* BiBa4Se2 in I41/amd, neutral Se vacancy (V(Se)), 28-atom cell, from the pure elements: DFT-PBEsol formation energy 4.4 eV
* CaSn2O3 in Pnma, sheet, 1 layer: DFT (LDA) electron affinity 3.0 eV